Computed values

We ran rMS-RPBEl on Ga2 In1 P1 Sb2 in No. 156 (under 4 GPa) and found that its calculated energy band gap is 0.00 eV.

When TiPdPtIn in F-43m is calculated with HISS+SOC, the calculated energy band gap is 0.00 eV.

When N2 Ta1 Ti1 Zr2 in No. 38 is calculated with LAK, the calculated energy band gap is 0.00 eV.

When ordered ZnS$_{0.375}$Se$_{0.125}$Te$_{0.5}$ in No. 156 is calculated with HSE06, the calculated energy band gap is 1.29 eV.

We ran HSE06 on Cs3TeO4Cl in P-43m and found that its calculated energy band gap is 4.94 eV.

We ran HSE06 on Sc2Pd2ZnAu in Amm2 and found that its calculated energy band gap is 0.00 eV.

We ran HSE06 on Cd2InBiO6 in R3 and found that its calculated energy band gap is 1.44 eV.

When Ag1 Ni4 in No. 166 (lattice fixed to that of Pd$_{4}$Ag) is calculated with PBEsol+SOC, the calculated energy band gap is 0.00 eV.